According to HSE, C interstitial near SiO$_{2}$ on polar-face 4H-SiC (2.2 Å into amorphous SiO$_{2}$ from interface 2 (C face, (000$\bar{1}$), of 4H-SiC), bonded to 2 O + 1 Si at charge +2 and to 1 O + 2 Si at charge -2) (remark: one site in one model; this method missed its lab check) has an isotropic C$\bar{1}$3 hyperfine coupling of the atom with the most spin at charge state -1 of 132.0 MHz.